DFT results

formula  space group  theory  formation enthalpy [eV/atom]  experimental value
SrAgMnTe3  P21/m, #11  r²SCAN+rVV10  -0.82  -
MnCo2CuN  P4/mmm, #123  DFT (r2SCAN)  -0.10  -
Mg4Ag5  Immm  DFT (r2SCAN)  -0.14  -
Sc6As3TeSe2  C2/m, #12  DFT (r2SCAN)  -1.66  -
CuCo11O16  P2/m  r²SCAN+U  -1.26  -
PdSeS  C2/m, #12  DFT (r2SCAN)  -0.28  -
CaNiSi2  P63/mmc, #194  DFT (r2SCAN)  -0.60  -
Pd2Cu5Si  Pbam  DFT (r2SCAN)  -0.20  -
alpha-magnesium chloride  R-3m, #166  r²SCAN+rVV10  -2.23  formation enthalpy -153.28 kcal/mol, or -2.2156 eV/atom (chloromagnesite)
Sr2Pd3In2  C2/m, #12  DFT (r2SCAN)  -0.61  -
Ba2Ag5BiS6  C2/m, #12  DFT (r2SCAN)  -0.88  -
C21H17NO  Pc, #7  r²SCAN+rVV10  -0.05  -
V3Te4  P63/m, #176  r²SCAN+rVV10  -0.53  -
Cs4La3YS8  R-3m, #166  r²SCAN+rVV10  -2.18  -
Cr2Co3Ir3  P-6m2, #187  DFT (r2SCAN)  -0.08  -
Ag2ScF6  Pnnm, #58  DFT (r2SCAN)  -2.53  -